Simulation summary

Formula, Symmetry, Case, Functional, Remark, Result
strontium scandate, Cmcm, "K-for-Sr substitution (K_Sr), 1/6 substitution", HSE06, -, calculated largest E_g near the Fermi energy 3.079 eV; calculated ε(lowest unoccupied) − ε(highest occupied) 0.955 eV; total magnetic moment per cell 1 μB; max. atomic spin moment m_s 0.471 μB
ZrVSi2O7, C2, "neutral Cu at an interstitial site (Cu_i), supercell of 33 atoms", EV93, -, total magnetic moment per cell 8.004 μB; max. atomic spin moment m_s 2.573 μB
Cs2PtP2, C2/c, "Se substituting for P, 1 in 12", PBE0, doubtful, calculated largest E_g near the Fermi energy 1.726 eV
Ag2CdSiS4, Pmn21, "As substituting for S (site 1 of 3), 1 in 16", r2SCAN, -, substitution energy E_sub 1.80 eV
Nb4WC2N3, P-6m2, "Bi-for-W substitution (Bi_W), 1/4 substitution", SCAN+rVV10, -, N(E) within ~0.4 eV of E_F 0.408 states/eV per atom
In3GaN4, P-4m2, "neutral N self-interstitial (N_i), supercell of 32 atoms", AM05, -, calculated largest E_g near the Fermi energy 0.237 eV; calculated ε(lowest unoccupied) − ε(highest occupied) 0.000 eV
YScO4, Cm, "(010) surface plane, 5.3 Å thick", HISS, doubtful: it includes the strain energy of another functional's geometry, surface energy γ 1.48 J/m2
Ba2CuF6, Cmce, "neutral vacant F site (Va_F) (5-fold site), supercell of 36 atoms", r2SCAN, -, total magnetic moment per cell 3 μB; max. atomic spin moment m_s 0.732 μB
Cd3Zn2SeTe4, Imm2, "(010) surface, 8.8 Å film", HSE06, -, surface energy γ 0.25 J/m2
La4PtZn3, P4/mmm, "neutral La-on-Zn antisite defect (La_Zn) (14-fold site), supercell of 32 atoms", r²SCAN+rVV10, -, N(E) within ~0.4 eV of E_F 0.840 states/eV per atom
PbSnSTe, Cm, -, HSE06, -, atomic volume 30.1 Å^3/atom
CaFe2Si2, I4/mmm, "(101) surface plane, 3.6 Å thick", HSE06, -, calculated energy gap 0.00 eV